First-principles data

Within the Wannier-Mott model (on r²SCAN's masses and permittivity), CdGeN2 in I-42d is found to have an exciton binding energy E$_{b}$ (Wannier–Mott model) of 0.034 eV and a Wannier-Mott exciton radius of 33.4 Å.
Na2SnO2 in C2/c was studied in the Wannier-Mott model (on r²SCAN's masses and permittivity), where its exciton binding energy E$_{b}$ (Wannier–Mott model) equals 0.452 eV and its Wannier-Mott exciton radius equals 3.9 Å.
Within the Wannier-Mott model (on r²SCAN's masses and permittivity), ordered Na$_{0.5}$Li$_{1.5}$ZnI$_{4}$ in #81 is found to have an exciton binding energy E$_{b}$ (Wannier–Mott model) of 0.446 eV and a Wannier-Mott exciton radius of 4.8 Å.
HgCd$_{2}$Br$_{6}$ in #162 was studied in the Wannier-Mott model (on r²SCAN's masses and permittivity), where its exciton binding energy E$_{b}$ (Wannier–Mott model) equals 0.232 eV and its Wannier-Mott exciton radius equals 7.4 Å.
Rb$_{6}$OSe$_{2}$ in #164 was studied in the Wannier-Mott model (on r²SCAN's masses and permittivity), where its exciton binding energy E$_{b}$ (Wannier–Mott model) equals 0.299 eV and its Wannier-Mott exciton radius equals 6.7 Å.
SrCd$_{2}$Br$_{3}$Cl$_{3}$ in #157 was studied in the Wannier-Mott model (on r²SCAN's masses and permittivity), where its exciton binding energy E$_{b}$ (Wannier–Mott model) equals 0.373 eV and its Wannier-Mott exciton radius equals 5.9 Å.
Within the Wannier-Mott model (on r²SCAN's masses and permittivity), GaNH$_{2}$ in #164 is found to have an exciton binding energy E$_{b}$ (Wannier–Mott model) of 0.265 eV and a Wannier-Mott exciton radius of 7.9 Å.
Within the Wannier-Mott model (on r²SCAN's masses and permittivity), BiTaO$_{4}$ in #15 is found to have an exciton binding energy E$_{b}$ (Wannier–Mott model) of 0.187 eV and a Wannier-Mott exciton radius of 6.7 Å.
ThOS in #129 was studied in the Wannier-Mott model (on r²SCAN's masses and permittivity), where its exciton binding energy E$_{b}$ (Wannier–Mott model) equals 0.073 eV and its Wannier-Mott exciton radius equals 14.6 Å.
tetragonal CsAuCl3 perovskite in I4/mmm was studied in the Wannier-Mott model (on r²SCAN's masses and permittivity), where its exciton binding energy E$_{b}$ (Wannier–Mott model) equals 0.051 eV and its Wannier-Mott exciton radius equals 21.6 Å.
Within the Wannier-Mott model (on r²SCAN's masses and permittivity), half-Heusler TaIrGe is found to have an exciton binding energy E$_{b}$ (Wannier–Mott model) of 0.010 eV and a Wannier-Mott exciton radius of 43.5 Å.
Ba$_{3}$In$_{2}$O$_{6}$ in #139 was studied in the Wannier-Mott model (on r²SCAN's masses and permittivity), where its exciton binding energy E$_{b}$ (Wannier–Mott model) equals 0.231 eV and its Wannier-Mott exciton radius equals 7.3 Å.